Computed values

r2SCAN run on KPdPb in P21/m finished: phonon-limited resistivity at 300 K = 63.8 μΩ cm
r2SCAN run on rhombohedral YZrN2 in R-3m, rhombohedral finished: density = 6.57 g/cm³, energy above competing phases = -26 meV/atom, cohesive energy = 6.82 eV/atom, states at Fermi level = 0.23 per eV per atom
an independent-particle absorption spectrum (r2SCAN+rVV10, shifted to HSE06's gap) run on orthorhombic BaSn2S5 in Pccn, orthorhombic finished: birefringence at 589 nm = 0.116, refractive index at 589 nm = 2.72, calculated height of the onset of absorption above the band gap = 0.25 eV
PBEsol run on tetragonal NaRuP in P4/nmm, tetragonal finished: phonon-limited resistivity at 300 K along the best direction = 11.69 μΩ cm, ratio of the highest to the lowest resistivity by direction = 13.35, phonon-limited resistivity at 77 K by Ziman's formula = 2.10 μΩ cm, rise of the phonon-limited resistivity with temperature at 300 K = 0.39 % per K, Drude lifetime of the electrons at 300 K = 30.9 fs, plasma energy in PBEsol = 3.06 eV
G₀W₀@r2SCAN run on rhombohedral Na2HfSe3 in R-3, rhombohedral, gap: G0W0 finished: calculated least direct gap by G0W0, before the exciton = 3.26 eV
r2SCAN run on rhombohedral Na2LuScO4 in R-3m, rhombohedral finished: density = 5.55 g/cm³, energy above competing phases = 15 meV/atom, cohesive energy = 5.81 eV/atom
PBEsol run on rhombohedral Ni3HgBiS2 in R-3m, rhombohedral finished: phonon-limited resistivity at 300 K = 37.0 μΩ cm
r2SCAN+rVV10 run on trigonal Li2Mg4Hf9N14 in P-3m1, trigonal finished: energy above competing phases = 16 meV/atom, cohesive energy = 6.51 eV/atom, states at Fermi level = 0.06 per eV per atom
r2SCAN run on hexagonal KZnP in P6_3/mmc, hexagonal finished: density = 3.10 g/cm³
r2SCAN run on tetragonal Zn4PTe2I in I-4, tetragonal finished: density = 5.18 g/cm³, energy above competing phases = 14 meV/atom, cohesive energy = 2.38 eV/atom
r2SCAN run on tetragonal RbK2BN2 in I4/mmm, tetragonal finished: density = 2.76 g/cm³, energy above competing phases = 15 meV/atom, cohesive energy = 3.57 eV/atom
r2SCAN+rVV10 run on KLiSe3 in Cmc21 finished: formation energy = -0.81 eV per atom